Calculated properties

NiSrN (P4/mmm) by r2SCAN -> elastic constant (C11) 139 GPa, elastic constant (C12) 55.3 GPa, elastic constant (C13) 24.0 GPa, elastic constant (C33) 431 GPa, elastic constant (C44) 23.1 GPa, elastic constant (C66) 61.4 GPa
Os2ThSi2 (I4/mmm) by r2SCAN -> field gradient Vzz (Os) 10.2 ×10²¹ V/m², field gradient's asymmetry (Os) 0.00